Simulation summary

compound	system	functional	remark	vertical optical emission energy, defect to valence band, charge +2 before capture [eV]	vertical absorption energy for exciting a valence band electron to the defect at charge +3 [eV]
monoclinic HfO2	arsenic-for-oxygen substitution (AsO), oxygen site having 4 hafnium neighbours, mean distance 2.20 Å, excess of spin-up over spin-down worth 0 μB at charge +3 and 1 μB at charge +2, charge +2 relaxed to a metastable form	HISS	it has rearranged away from the named sites; one charge is never the lowest (negative U); the host also self-traps holes; such values missed their lab check	2.29	6.08